InGaSSe2 [Cc]
functional: PBEsol
highest zone-centre vibration of the computed cell: 367.9 cm⁻¹
energy of mixing from In2SSe2 and Ga2SSe2 in the I41md structure: -3.160 meV/atom
hole mass (harmonic mean over directions): 0.430 m_e

orthorhombic MgAs₂ [#33]
functional: PBEsol
highest zone-centre vibration of the computed cell: 307.8 cm⁻¹

orthorhombic KRbCl₂F₂ [#63]
functional: HSE06
highest zone-centre vibration of the computed cell: 488.2 cm⁻¹
energy of mixing from RbClF and KClF in the I4/mmm structure: 5.012 meV/atom

monoclinic Ca₃Hf₂ZrN₆ [#12]
functional: HSE06
highest zone-centre vibration of the computed cell: 633.0 cm⁻¹
energy of mixing from CaHfN2 and CaZrN2 in the R-3m structure: 0.511 meV/atom

rhombohedral CaNbO₃ [#167]
functional: SevenNet-0 (machine-learned potential)
highest zone-centre vibration of the computed cell: 668.2 cm⁻¹

monoclinic SnGe₆C [#8]
functional: GFN1-xTB (tight binding)
highest zone-centre vibration of the computed cell: 498.5 cm⁻¹

CuAlSeS [Cc]
functional: HSE06
highest zone-centre vibration of the computed cell: 432.2 cm⁻¹
energy of mixing from CuAlSe2 and CuAlS2 in the I-42d structure: 5.730 meV/atom

Zn2SSe [Cm]
functional: PBEsol
highest zone-centre vibration of the computed cell: 307.6 cm⁻¹

La3Au3SbP2H3 [R3]
functional: r2SCAN
highest zone-centre vibration of the computed cell: 1217 cm⁻¹

triclinic As₅P₃ [#1]
functional: LDA
remark: doubtful: it relaxed to a cell whose proportions differ from the given one's by over 8%
highest zone-centre vibration of the computed cell: 346.6 cm⁻¹

monoclinic AgInGa₄Te₂S₂Se₄ [#3]
functional: PBEsol
highest zone-centre vibration of the computed cell: 306.2 cm⁻¹
energy of mixing from AgInGa4S4Se4 and AgInGa4Te4Se4 in the P-42m structure: -2.227 meV/atom

tetragonal TiIrRhSn [#119]
functional: PET-MAD-S 1.6 (machine-learned potential)
highest zone-centre vibration of the computed cell: 291.0 cm⁻¹
energy of mixing from TiRh2Sn and TiIr2Sn in the I4/mmm structure: -2.721 meV/atom

AlB2-type MnB₂, sheared by +2.25% between the [0001] and [112̄0] axes
functional: SevenNet-l3i5 (machine-learned potential)
highest zone-centre vibration of the computed cell: 897.3 cm⁻¹
energy relative to the unstrained cell: 0.540 meV/atom
shear stress: 1.028 GPa

tetragonal Ag₂ZnSnS₄ [#121]
functional: PET-OMat-S (machine-learned potential)
highest zone-centre vibration of the computed cell: 320.1 cm⁻¹

triclinic Pt₅Si [#2]
functional: PET-OMAD-S (machine-learned potential)
highest zone-centre vibration of the computed cell: 372.6 cm⁻¹

monoclinic MoWO₄Cl₄ [#6]
functional: rVV10
highest zone-centre vibration of the computed cell: 941.8 cm⁻¹
energy of mixing from WO2Cl2 and MoO2Cl2 in the Pmc21 structure: 2.138 meV/atom